NbTaAsSb [Imm2] was studied in PET-OMAD-S (machine-learned potential), where its heat of formation equals -0.4 eV atom⁻¹.
ZrTiN2 [P4/mmm] was studied in RPBE (remark: doubtful: it includes the strain energy of another functional's geometry), where its heat of formation equals -1.5 eV atom⁻¹.
Within DFT (PBE), YbZrWO6 [P4mm] (remark: doubtful: it includes the strain energy of another functional's geometry) is found to have a heat of formation of -2.8 eV atom⁻¹.
Within revPBE, calcium silver arsenide (CaAgAs) [P-62m] (remark: doubtful: it includes the strain energy of another functional's geometry) is found to have a heat of formation of -0.8 eV atom⁻¹.